Calculated properties

A vacancy of Ge in rutile GeO2 in P42/mnm (charge 0, spin 1, about Cs symmetry, nucleus: Ge with 6 O at 1.73 to 2.17 Å, 2.96 Å from the atom with the most spin) was studied in HSE (remark: a lower, rearranged state exists; the state is in doubt; the ground state is unsure), where its germanium-73 quadrupole coupling constant (QCC) equals 55.3 MHz, its asymmetry parameter of the electric-field-gradient (EFG) tensor equals 0.40, its site spin magnetisation (Voronoi-cell integration) equals 0.006 electrons, its s-projected spin magnetization within the atom's PAW sphere equals -0.003 electrons, its p-orbital spin population in the atom's PAW sphere equals 0.003 electrons and its N_d↑ − N_d↓ in the atom's PAW sphere equals 0.005 electrons.
Within r2SCAN on HSE06 geometries, Ge on the Ga site neighboring a Ga monovacancy (Ge_{Ga}–V_{Ga}) in α-gallium(III) nitride (charge -1, spin 1/2, about Cs symmetry, nucleus: Ge with 4 N at 1.79 to 1.91 Å, part of the defect, 5.12 Å from the atom with the most spin) is found to have a germanium-73 quadrupole coupling constant (QCC) of 36.9 MHz and a site spin magnetisation (Voronoi-cell integration) of 0.000 electrons.